Simulation summary

CoRuMnSi(110) surface (F-43m, cubic), t$_{film}$ = 4.0 Å
functional: MACE-MPA-0 (machine-learned potential)
surface energy: 1.8 J m-2

Cu$_{2}$Sc$_{3}$(101) surface (P4/mmm, tetragonal), t$_{film}$ = 12.6 Å
functional: DFT-HSE06
remark: doubtful: it includes the strain energy of another functional's geometry
surface energy: 1.5 J m-2

SnTiSe$_{4}$ (P-3m1, trigonal)
functional: HSE06+D3(BJ)
calculated largest energy gap near the Fermi level: 0.432 eV
calculated highest occupied to lowest unoccupied eigenvalue gap: 0.432 eV

NiTi$_{3}$Ge$_{2}$Si$_{2}$ (Pm, monoclinic), point defect Mo$_{\mathrm{Ti}}$ (6-fold site), 1 in every 12 substituted
functional: PET-MAD-S 1.6 (machine-learned potential)
ΔE$_{sub}$: 0.8 eV

MnPt2Se6 (C2/m), sheet, 1 layer
functional: PBEsol+U+SOC
magnetic moment: 0.3 μB/atom

PdPt$_{2}$Ge$_{4}$(10-11) surface (R-3m, rhombohedral), t$_{film}$ = 10.2 Å
functional: DFT-PBEsol
electronic DOS in a window of about ±0.2 eV centered on the Fermi energy: 0.464 states/eV per atom

PtNb$_{2}$ (C2/m, monoclinic)
functional: DFT-PBEsol
electronic DOS in a window of about ±0.4 eV centered on the Fermi energy: 0.761 states/eV per atom

Ta3Fe3Co5Sn (Cm)
functional: PET-OMat-S (machine-learned potential)
isotropic shear modulus μ (Hill approximation): 76.55 GPa
modulus of elasticity (Hill average): 198.9 GPa
highest Γ-point phonon frequency of the simulation cell: 358.1 cm-1
Ta$_{3}$Fe$_{8}$Sn–Ta$_{3}$Co$_{8}$Sn mixing energy (R3m endmembers as reference): 2.413 meV atom⁻¹
polycrystalline Poisson's ratio ν (Hill average): 0.299
v$_{L}$ (polycrystal): 4.741 km s⁻¹

1T-tin disulfide
functional: Hartree-Fock
calculated largest energy gap near the Fermi level: 8.310 eV
calculated highest occupied to lowest unoccupied eigenvalue gap: 8.310 eV
observed: band gap 2.2 eV (298 K, direct)

HfY$_{4}$N$_{5}$(110) surface (I4/m, tetragonal), t$_{film}$ = 10.7 Å
functional: DFT-HSE06
WF: 1.8 eV

H$_{8}$CdCuO$_{4}$Cl$_{4}$ (P-1, triclinic), point defect V$_{\mathrm{O}}^{0}$ (3-fold site), supercell of 36 atoms
functional: DFT-PBEsol
total magnetic moment per cell: 2 μ_B
maximum spin magnetic moment on a single atom: 0.583 μ_B

La3Pd (Cmcm), (110) surface, 7.3 Å film
functional: DFT-PBEsol
WF: 2.9 eV

YPo(001) surface (Fm-3m, cubic), t$_{film}$ = 6.2 Å
functional: TM
electronic DOS in a window of about ±0.2 eV centered on the Fermi energy: 0.693 states/eV per atom

TiHfSSe$_{3}$ (C2/m, monoclinic), two-dimensional (2D) nanosheet, 2L
functional: rVV10
cleavage energy E$_{cl}$: 0.4 J m-2

NiPt$_{2}$Si$_{4}$ (R-3m, rhombohedral)
functional: DFT-PBEsol
electronic DOS in a window of about ±0.2 eV centered on the Fermi energy: 0.344 states/eV per atom
isotropic shear modulus μ (Hill approximation): 44.17 GPa
modulus of elasticity (Hill average): 122.3 GPa
elastic stiffness c11: 220.9 GPa
elastic stiffness c12: 173.0 GPa
elastic stiffness c13: 112.0 GPa

ScYCSe (P6$_{3}$mc, hexagonal), point defect Y$_{\mathrm{i}}^{0}$, 32 atoms per supercell, pure elements as reference
functional: DFT-r2SCAN
E$_{form}$: 5.4 eV

Ag$_{2}$Te$_{3}$Mo$_{3}$O$_{16}$ (C2, monoclinic), point defect V$_{\mathrm{O}}^{0}$ (site 6 of 8), supercell of 24 atoms
functional: DFT-r2SCAN
remark: doubtful: differences from other cells or methods may come from unequal k-meshes, smearings or other settings
maximum spin magnetic moment on a single atom: 0.517 μ_B

GaIr$_{3}$La$_{2}$ (R-3m, rhombohedral), point defect Pt$_{\mathrm{Ir}}$, 1 in every 12 substituted
functional: r²SCAN+rVV10
electronic DOS in a window of about ±0.4 eV centered on the Fermi energy: 0.513 states/eV per atom

Bi$_{3}$Pd$_{2}$Sr$_{2}$ (C2/m, monoclinic)
functional: DFT-PBEsol
elastic Debye temperature θ$_{D}$: 159.6 K

TiHf$_{2}$Si$_{2}$ (P4/mbm, tetragonal), point defect V$_{\mathrm{Ti}}^{0}$, 30 atoms per supercell, pure elements as reference
functional: DFT-HSE06
remark: doubtful: it includes the strain energy of another functional's geometry
E$_{form}$: 3.3 eV

SnMg$_{2}$SiAs$_{4}$(100) surface (I-4, tetragonal), t$_{film}$ = 9.0 Å
functional: DFT-HSE06
calculated minimum vertical band gap: 1.527 eV

AlGa$_{3}$PSb$_{3}$, thin film exposing the (11-20) face, thickness ≈ 8 Å, indices referred to the ordered cell, As substituted for the outermost Sb
functional: HISS
calculated E$_{g}$: 1.9 eV

La$_{3}$Ba (R-3m, rhombohedral)
functional: DFT-HSE06
electronic DOS in a window of about ±0.2 eV centered on the Fermi energy: 1.328 states/eV per atom
mean carrier speed at the Fermi energy: 2.974 10⁵ m/s

Lu2TiO5 (Cmcm), (001) surface, 10.3 Å film
functional: HSE03
calculated E$_{g}$: 4.1 eV

Al$_{2}$In$_{3}$AsSb$_{4}$(100) surface (C2, monoclinic), t$_{film}$ = 5.0 Å
functional: HISS
conduction band minimum below the vacuum level: 3.7 eV

ZnCu$_{5}$Mg$_{4}$ (P4/mmm, tetragonal)
functional: HSEsol
electronic DOS in a window of about ±0.2 eV centered on the Fermi energy: 0.228 states/eV per atom

Ru$_{3}$Nb$_{3}$GeSi$_{2}$ (P-62m, hexagonal)
functional: PET-MAD-S 1.6 (machine-learned potential)
elastic stiffness c44: 79.86 GPa
highest Γ-point phonon frequency of the simulation cell: 396.6 cm-1
polycrystalline Poisson's ratio ν (Hill average): 0.323
v$_{L}$ (polycrystal): 6.043 km s⁻¹
polycrystalline shear wave velocity: 3.088 km s⁻¹
elastic Debye temperature θ$_{D}$: 418.0 K

RuAuZn2 (P4/mmm), neutral Zn-on-Au antisite, 32-atom cell
functional: DFT-r2SCAN
electronic DOS in a window of about ±0.4 eV centered on the Fermi energy: 0.362 states/eV per atom

CdHg4Se2Te3 (R3m)
functional: Stillinger-Weber (force field)
remark: without LO-TO splitting
highest optical phonon frequency at Γ: 206 cm-1

Co$_{3}$Ir$_{4}$Fe (I4/mmm, tetragonal)
functional: DFT-PBEsol
electronic DOS in a window of about ±0.4 eV centered on the Fermi energy: 1.301 states/eV per atom
spin polarisation in the vicinity of the Fermi level: 2.01 %
maximum spin magnetic moment on a single atom: 2.025 μ_B

Ga$_{3}$SeS$_{2}$ (Cm, monoclinic), two-dimensional (2D) nanosheet, 2L
functional: PET-OMAD-S+D3(BJ) (machine-learned potential)
cleavage energy E$_{cl}$: 0.5 J m-2

InCu$_{4}$Dy (F-43m, cubic), point defect Zn$_{\mathrm{In}}$, 1 in every 4 substituted
functional: DFT-PBEsol
electronic DOS in a window of about ±0.4 eV centered on the Fermi energy: 1.172 states/eV per atom
spin polarisation in the vicinity of the Fermi level: -73.16 %
total magnetic moment per cell: 19.63 μ_B
maximum spin magnetic moment on a single atom: 4.756 μ_B